{"compound": "EtI adsorbed on hydroxylated anatase TiO2(001), with 4.7 terminal OH per nm²", "system": "not dissociated, surface concentration 0.78E14 cm-2", "method": "rev-vdW-DF2//r²SCAN+rVV10", "remark": "not checked against measurements; the real surface's reconstruction is left out", "adsorption energy E_ads (negative = exothermic) [eV]": -0.43}
{"compound": "polar orthorhombic (Pca21) ZrO2 with Sc on 6.25% of the cation sites and Nb on 6.25% of the cation sites", "system": "stress-free, Zr28Sc2Nb2O64 SQS supercell, one configuration", "method": "r²SCAN+rVV10", "mean atomic charge of Sc from Bader analysis [e]": 2.14, "mean atomic charge of Zr from Bader analysis [e]": 2.69, "mean atomic charge of Nb from Bader analysis [e]": 2.88, "mean atomic charge of O from Bader analysis [e]": -1.33}
{"compound": "SiF2 adsorbed on the Si-terminated NiSi2(111) surface", "method": "rev-vdW-DF2", "remark": "this method missed its lab check on binding energies", "G_ads (harmonic), 10 Pa, 200 °C [eV]": -0.14, "G_ads (harmonic), 10 Pa, 300 °C [eV]": 0.11, "G_ads (harmonic), 10 Pa, 400 °C [eV]": 0.36}
{"compound": "zinc-blende SiGe", "space_group": "F-43m", "system": "vacancy of Si next to interstitial H, an ordered alloy, charge -2, spin 1/2, about Cs symmetry, nucleus: Ge with 3 Si at 2.41 to 2.47 Å and 1 H at 2.69 Å, with the most spin, mean of 2 alike", "method": "HSE06", "remark": "the isotropic part lacks core polarization", "⁷³Ge A-tensor principal component with the smallest absolute value [MHz]": -190, "germanium-73 hyperfine tensor eigenvalue with the middle absolute value [MHz]": -192, "principal ⁷³Ge HFCC of greatest magnitude [MHz]": -217}